Simulation summary

Calculations on the O$_2$ interstitial in amorphous Ga-Zn oxide with a cation ratio of Ga:Zn = 1:1 with HSE06 (relaxed in HSE06) (remark: a learned potential made the glass; not checked against measurements; it may sooner change its charge at most sites; a lower hop is often missed; one hop doesn't show how mobile it is) yield a std. dev. among sites neighboring voids of the lowest single-hop E$_a$ for O$_2$ migration (charge 0) of 0.50 eV. Calculations on an O atom (bonded to 2 In and 1 Zn; to 3 In and 1 Zn without the defect; 3.85 Å from the defect) at interstitial H (charge +1; as a hydroxyl; nearest metals Zn at 2.4 Å, Zn at 2.5 Å, Zn at 2.5 Å, In at 2.6 Å and Zn at 2.6 Å) in In-Zn-O in the amorphous phase (In:Zn at. ratio 1:2) with LAK on r2SCAN geometries (remark: such values missed their lab check; a learned potential made the glass; the sign means little, as η is near 1) yield a ¹⁷O quadrupole coupling constant (C_Q) of -2.05 MHz. With r2SCAN+rVV10, we obtain for the reaction ZrCp(NMe2)3 → Zr(C5H5)(NMe2)2* + NMe2* (dissociative adsorption) on bare TiN film surface, (100) orientation (1.16 nm² simulation cell) (remark: its electronic state is in doubt) a ΔE$_{ZPE}$ of adsorption, prior to reaction of 0.04 eV and a ΔZPE of reaction (separated reactants → product) of 0.01 eV. With r2SCAN meta-GGA, we obtain for SiC (P6$_3$mc) (wurtzite, (0001)[2$\bar{1}$$\bar{1}$0] shear, all other stress components relaxed) an energy increase ΔE relative to the unsheared crystal at 1.4% shear strain of 1.0 meV per atom, an energy increase ΔE relative to the unsheared crystal at 3.5% shear strain of 6.5 meV per atom, an energy increase ΔE relative to the unsheared crystal at 7% shear strain of 26.0 meV per atom, an energy increase ΔE relative to the unsheared crystal at 10.5% shear strain of 57.9 meV per atom, an energy increase ΔE relative to the unsheared crystal at 14% shear strain of 101.7 meV per atom and an energy increase ΔE relative to the unsheared crystal at 17.5% shear strain of 156.2 meV per atom. Calculations on gaseous SiClBr3 (name: tribromochlorosilane) with binary-encounter-Bethe (BEB) theory on G0W0 levels//ωB97X-D3(BJ) (remark: not checked against measurements) yield a Maxwellian-averaged ionization rate coefficient at an electron temperature of 2 eV of 4.2e-16 m³/s, a Maxwellian-averaged ionization rate coefficient at an electron temperature of 3 eV of 3.9e-15 m³/s, a Maxwellian-averaged ionization rate coefficient at an electron temperature of 5 eV of 2.7e-14 m³/s and a Maxwellian-averaged ionization rate coefficient at an electron temperature of 10 eV of 1.4e-13 m³/s. With r2SCAN with half a core hole, we obtain for an O atom (neighbours Zn at 1.95 Å (which has 4 O), Zn at 2.02 Å (4 O), Zn at 2.02 Å (4 O), Zn at 2.07 Å (4 O)) in Ga-Zn-O in the amorphous phase (Ga:Zn at. ratio 1:5) (non-defective cell, melt-quench realization 1, spectrum broadened by 1 eV, photon energies calibrated using the experimental ZnO peak) (remark: not checked against measurements; a learned potential made the glass) a σ$_{peak}$ (O K-edge absorption, 1st of 2 peaks) of 1.32 Mb and a peak absorption cross section at the oxygen K edge (2nd peak out of 2) of 0.52 Mb. With r2SCAN+rVV10, we obtain for Zn/W-codoped Hf$_{0.5}$Zr$_{0.5}$O$_2$ in the antipolar Pbca phase, 3.12 cation% Zn and 3.12 cation% W (fully relaxed Hf$_{15}$Zr$_{15}$ZnWO$_{64}$ supercell, one special quasi-random structure) an effective coordination of Zn atoms of 5.8, an average bond distance of Zn to its bonded neighbors of 2.150 Å, an effective coordination of Hf atoms of 6.8, an average bond distance of Hf to its bonded neighbors of 2.133 Å, an effective coordination of Zr atoms of 6.8 and an average bond distance of Zr to its bonded neighbors of 2.143 Å. With r2SCAN with semicore states, we obtain for an O atom (bonded to 3 In and 1 Zn at 1.92 to 2.26 Å) in In-Zn-O in the amorphous phase (In:Zn at. ratio 2:1) (pristine, quenched model 5) (remark: such values missed their lab check; a learned potential made the glass) a ¹⁷O quadrupole coupling constant (C_Q) of -1.75 MHz. Calculations on an intermediate of the gas-phase ligand exchange Cu(dmap)2 + SiH2I2 → Cu(dmap)I + SiH2IOCH(CH2N(CH3)2)(CH3) (doublet, with both the old and the new bonds; dmap: 1-dimethylamino-2-propoxide) with PBE0-D3(BJ)//ωB97X-D3(BJ) (remark: not checked against measurements) yield a H$_{rel}$ (298 K, separated reactants as zero) of -75.1 kJ/mol. With PBEsol on r2SCAN+rVV10 geometries, we obtain for a SrZrO$_3$-based perovskite alloy with 1 Sc on the Zr sublattice and 1 F on the O sublattice per 8 formula units (most favorable arrangement found, cell and ions relaxed, space group P1, referred to pseudo-cubic axes a ≤ b ≤ c) (remark: not checked against measurements) an avg. Sr Born effective charge (BEC, aa component) of 2.49 e, an average Born effective charge of Sr along the b axis of 2.50 e, an avg. Sr Born effective charge (BEC, cc component) of 2.48 e, an avg. Zr Born effective charge (BEC, aa component) of 5.87 e, an average Born effective charge of Zr along the b axis of 5.85 e and an avg. Zr Born effective charge (BEC, cc component) of 5.73 e. With r2SCAN ΔSCF on r2SCAN+rVV10 geometries, we obtain for a surface Si atom (bonded to O and 2 Si, and to O of the adsorbate; 1.5 Å below the adsorbate-free surface's top heavy atom) beside reacted SO2 (inserted into a surface Si-Si bond) on (2×1)-reconstructed Si(100) surface with one Si–OH and one Si–H per dimer, all Si–OH on the same side of the row (adsorbate coverage of 0.85 per nm²) (remark: its lab check passed, but had no case like this; the surface is metastable, as it has a lower form; other products may be lower) a Si 2p3/2 core-level binding energy (CLBE, from the surface's pre-adsorption vacuum level, aligned to one measured peak) of 105.34 eV, a binding energy offset of the silicon 2p3/2 photoemission peak from the substrate's own peak of 1.77 eV, an initial-state part of BE(Si 2p3/2) − BE(substrate Si 2p3/2) of 1.07 eV and a ΔBE_final(Si 2p3/2) vs. substrate peak of 0.70 eV. Calculations on the decomposition of adsorbed SiH$_3$Cl to adsorbed SiH$_2$Cl and adsorbed H on silicon-terminated C54 TiSi$_2$(111) with 8.8 preadsorbed bromine atoms per square nanometer (periodic surface cell of 1.36 square nanometres) with rev-vdW-DF2 (remark: this method missed its lab check on clean surfaces' barriers; the surface itself rearranges; the layer rearranges into a lower form than its reference; the layer has a lower arrangement that the search missed; the barrier may be too high, as the path starts above the reactants' lowest state; counts from the reactant's rearranged layer; the top may be too high, as its layer is in a higher form than the reactant's; the search may have missed a lower arrangement of the layer; may include a further rebuilding of the surface; the layer is metastable) yield a forward activation barrier from the adsorbed reactant of 1.85 eV. Calculations on the TiN/o-HfO$_2$/TiN stack in short circuit ((001)-oriented Pca2_1 film, Ti-terminated (111) electrodes) (8 cation planes thick, rock-salt TiN strained to fit the film, abrupt single-domain model, polarization counted from cubic fluorite, with 1 O added for each outermost cation at its top interface, polarized toward the top interface) with spin-polarized r2SCAN+rVV10 on geometries relaxed without spin (remark: the same calculation in HSE06 missed its lab check) yield a Φ$_n$ (P pointing away from the interface) of 1.08 eV, an electron Schottky barrier height with polarization pointing toward the interface of 0.81 eV, a hole barrier height for polarization directed away from the interface of 3.88 eV and a hole barrier Φ$_h$ at the interface with positive bound polarization charge of 4.15 eV. Calculations on an O atom (neighbours Zn at 1.90 Å (which has 4 O), Zn at 1.90 Å (4 O), Zn at 2.00 Å (4 O), Zn at 2.05 Å (4 O)) in a-InGaZnO (In:Ga:Zn = 5:1:6) (non-defective cell, melt-quench realization 6, spectrum broadened by 1 eV, photon energies calibrated using the experimental ZnO peak) with r2SCAN with a full core hole (remark: not checked against measurements; a learned potential made the glass) yield a σ$_{peak}$ (O K-edge absorption, 1st of 4 peaks) of 1.03 Mb, a peak absorption cross section at the oxygen K edge (2nd peak out of 4) of 0.96 Mb, a σ$_{peak}$ (O K-edge XAS, peak 3 of 4) of 0.45 Mb and a σ$_{abs}$ at the 4th of 4 O K-edge maxima of 0.47 Mb. With PBEsol on HSE06 geometries, we obtain for a substitutional niobium atom in diamond-cubic Ge (at the measured lattice, charge -1, spin 1, about Td symmetry, nucleus: Nb with 4 Ge at 2.53 Å, part of the defect and with the most spin) (remark: transition-metal guests' couplings missed their lab check; the orbital term is left out, and may be large) an anisotropic hyperfine constant b of ⁹³Nb (A∥ = a + 2b) of 0.00 MHz. Calculations on the complex formed by carbon replacing oxygen and silicon replacing gallium in β-Ga$_2$O$_3$ (C2/m) (charge 0, at a 3-fold site of O and a 4-fold site of Ga, C1 symmetry, local vibrational mode: the highest of 4, shared by the defect's C and Si) with r2SCAN meta-GGA (remark: its lab check passed, but had no case like this) yield an isotopic shift Δν in the harmonic approximation (³⁰Si relative to ²⁸Si at the Si atom of the defect) of -7.0 cm^-1 and a harmonic isotopic shift Δν relative to ¹²C on ¹³C labeling of the defect's C atom of -29.0 cm^-1. With PBEsol ΔSCF on r2SCAN geometries, we obtain for the complex formed by antisite arsenic on the boron sublattice and a missing boron atom in cubic BAs (charge -1, atom: B with 4 As at 2.05 to 2.08 Å, 3.4 Å from the defect) (remark: such values missed their lab check, which had only other elements; one k-point can split like atoms by about 0.3 eV) a B 1s XPS chemical shift relative to the defect-free host of -0.66 eV. With r2SCAN+rVV10, we obtain for a polar o-phase (Pca21) ZrO$_2$ (111) film with 5 layers of metal ions and vacuum on both sides (polar axis along c, under -1.5% biaxial strain, 1 OH⁻ adsorbed on the positive surface and 1 H⁺ on the negative surface per 44 Å² cell) (remark: not checked against measurements; the bare film is only metastable) an adsorption energy ΔE$_{ads}$ of H$_2$O on the bare slab, normalized per pair of surface charges added (negative if stabilizing) of -2.550 eV. With HSE06 hybrid DFT, we obtain for two C-for-Se substitutions on adjacent sites of one Se plane in free-standing 2H-phase monolayer WSe$_2$ (remark: such sites, shapes and spins missed their lab check) a total magnetic moment (spin only) in charge state +1 of 1 μB, a total magnetic moment (spin only) in charge state 0 of 0.0 μB, a total magnetic moment (spin only) in charge state -1 of 1 μB and a total magnetic moment (spin only) in charge state -2 of 0.0 μB. With LDA + Kubo-Greenwood on PBEsol geometries, we obtain for amorphous Mo60Si15C25 (melt-quenched, atoms at rest) (remark: the same calculation in r2SCAN missed its lab check on glasses; some light atoms bonded to each other; a learned potential made the glass) a ρ$_{res}$ of 155 micro-ohm cm. Calculations on inward diffusion of N at the Al/Ir-terminated IrAl(110) surface (the most weakly bound atom of an adsorbed layer of 5.9 N atoms/nm² (3 per cell), with the others left on the surface, from its most stable site up to 2.15 Å deep to that 2.15 to 4.3 Å deep) with BEEF-vdW + harmonic transition-state theory on rescaled rev-vdW-DF2 geometries and vibrations (remark: not checked against measurements; the layer reconstructs the surface, and other reconstructions may be lower) yield a log₁₀[k(200 °C)/s⁻¹] of -11.2, a log₁₀[k(300 °C)/s⁻¹] of -7.0 and a log₁₀[k(400 °C)/s⁻¹] of -4.1. With collision-limit rate theory on r2SCAN-D4//ωB97X-D3(BJ), we obtain for the gas-phase ligand exchange SiH(N(CH3)2)3 + AlCl3 → SiHCl(N(CH3)2)2 + Al(N(CH3)2)Cl2 (remark: not checked against measurements; no saddle was found, and the real rate may be far lower; the pair may be trapped as a complex; a second search found a slower path, over a saddle) a log10 of an upper limit on the rate constant (cm³ molecule⁻¹ s⁻¹) at 100 °C in the high-pressure limit of -9.9, a log10 of an upper limit on the rate constant (cm³ molecule⁻¹ s⁻¹) at 200 °C in the high-pressure limit of -9.8, a log10 of an upper limit on the rate constant (cm³ molecule⁻¹ s⁻¹) at 300 °C in the high-pressure limit of -9.7 and a log10 of an upper limit on the rate constant (cm³ molecule⁻¹ s⁻¹) at 400 °C in the high-pressure limit of -9.6. Calculations on chromium replacing zirconium in ZrSi$_2$ (Cmcm) (element-rich limits at μ$_i$ = μ$_i$(pure element) or where a vacancy formation energy reaches zero, other compounds neglected) with r2SCAN meta-GGA (remark: not checked against measurements; may not be converged with the cell's size) yield a solution energy of Cr under Zr-rich conditions, relative to bulk Cr of 2.50 eV and a solution energy of Cr under Si-rich conditions, relative to bulk Cr of 0.91 eV. With G0W0@ωB97X-D3(BJ)//ωB97X-D3(BJ), we obtain for gaseous SiH3(OMe) (name: methoxysilane) a negative of the energy of occupied level 1 relative to vacuum, counted from the highest, degenerate levels grouped of 11.0 eV, a negative of the energy of occupied level 2 relative to vacuum, counted from the highest, degenerate levels grouped of 11.8 eV, a negative of the energy of occupied level 3 relative to vacuum, counted from the highest, degenerate levels grouped of 13.0 eV, a negative of the energy of occupied level 4 relative to vacuum, counted from the highest, degenerate levels grouped of 13.0 eV, a negative of the energy of occupied level 5 relative to vacuum, counted from the highest, degenerate levels grouped of 15.6 eV and a negative of the energy of occupied level 6 relative to vacuum, counted from the highest, degenerate levels grouped of 16.0 eV. Calculations on a Cl atom (bonded to W, and to 2 Mo of the surface) of intact adsorbed WOCl4 on bare Mo(110) slab (adsorbate coverage of 0.89 per nm²) with r2SCAN on r2SCAN+rVV10 geometries (remark: partly dissociated, with a bond stretched by over 18%; at best metastable, as a reacted form is lower) yield a Cl Bader charge (ground state) of -0.59 e, a Bader charge on core-ionised Cl, counting the hole's positive charge of -0.07 e and a Bader electrons gained by the adsorbate upon core-hole creation (overestimates the charge transfer) of 0.64. With binary-encounter-Bethe (BEB) theory on G0W0 levels//ωB97X-D3(BJ), we obtain for gaseous CrCp(NH2) (name: amido(cyclopentadienyl)chromium) (remark: not checked against measurements) a total ionisation cross section σ$_{ion}$ for 50 eV electrons of 18.3 Å², a total ionisation cross section σ$_{ion}$ for 70 eV electrons of 19.4 Å², a total ionisation cross section σ$_{ion}$ for 100 eV electrons of 19.0 Å², a total ionisation cross section σ$_{ion}$ for 200 eV electrons of 15.3 Å², a total ionisation cross section σ$_{ion}$ for 500 eV electrons of 9.18 Å² and a total ionisation cross section σ$_{ion}$ for 1000 eV electrons of 5.62 Å². With HSE06 hybrid DFT, we obtain for C on N's site next to Mg on Si's site in β-Si3N4 (P63/m) (charge 0, spin 1/2, on the N site with 3 Si at a mean 1.73 Å, about C1 symmetry) an integrated spin density summed over all C sites of 0.68 electrons, an integrated spin density summed over all Mg sites of 0.05 electrons, an integrated spin density summed over all N sites of 0.21 electrons and an integrated spin density summed over all Si sites of 0.05 electrons. With r2SCAN meta-GGA, we obtain for ZrO$_2$:La (Pca2₁, 6.25% cation-site substitution, 1.56% of O sites vacant for charge balance) ((111) thin film, in-plane biaxial strain +1%, one Zr$_{30}$La$_2$O$_{63}$ quasirandom supercell, homogeneous ferroelectric switching with the path passing through the tetragonal polymorph) (remark: the same calculation in r2SCAN+rVV10 missed its lab check; the tetragonal structure is distorted; real films switch at far lower fields) an intrinsic coercive field from the maximum slope of the switching path, forward of 9.1 MV/cm and an intrinsic coercive field from the maximum slope of the switching path, backward of 3.5 MV/cm. With r2SCAN-D4//ωB97X-D3(BJ), we obtain for the gas-phase ion-pair formation e⁻ + Mn(OH)(acac) → Mn(OH)⁺ + acac⁻ + e⁻ (acac: acetylacetonato) (remark: not checked against measurements) a reaction threshold energy from thermochemistry at 0 K of 9.17 eV. With PBE0-D3(BJ)/SMD//B3LYP-D4, we obtain for the aqueous cleavage of the Si-O bond of Si(OH)3-OAs(OH)2 (a cluster model of arsenic-doped oxide) by HF with H3PO4 (with 3 extra water molecules treated explicitly, 1 mol L⁻¹ preassembled etchant, via an associative pathway) (remark: this method missed its lab check; the change with temperature is unreliable) a log10(k$_{Eyring}$/s⁻¹) per bond at 80 °C with 1 mol/L pre-associated etchant of 4.0 and a log10(k$_{Eyring}$/s⁻¹) per bond at 160 °C with 1 mol/L pre-associated etchant of 3.4. Calculations on an O atom (of a hydroxyl; neighbours In at 2.16 Å (which has 6 O), In at 2.20 Å (6 O), In at 2.36 Å (6 O); H at 0.975 Å; 0.98 Å from the defect) at interstitial H (charge +1; as a hydroxyl; nearest metals In at 2.5 Å, Zn at 2.6 Å, In at 2.6 Å, Zn at 2.7 Å and Zn at 2.8 Å) in a-InGaZnO (In:Ga:Zn = 2:1:3) with LAK with a full core hole on r2SCAN geometries (remark: such values missed their lab check; a learned potential made the glass) yield an E$_{onset}$(with defect) − E$_{onset}$(without defect) for the same atom's O K-edge absorption of 2.23 eV and a centre-of-gravity shift of the O K-edge absorption spectrum with respect to the same atom in the defect-free cell of 1.27 eV. With PBEsol on rescaled r2SCAN geometries, we obtain for an isolated [2$\bar{1}$$\bar{1}$0] wire in vacuum, 0.58 nm in diameter, of Pd$_2$Al$_3$ (P$\bar{3}$m1) (7 atoms/cell, cell formula Al$_4$Pd$_3$, 300 K, I ∥ wire axis) (remark: not checked against measurements) a ballistic conductance G$_b$ of 4.13 G₀, a Sharvin conductance per unit area of 1.22 ×10¹⁵ S/m², a ballistic conductance per area normalized to the bulk value of 2.18 and a conductivity ratio σ/σ$_{bulk}$ assuming equal, constant relaxation times of 1.58.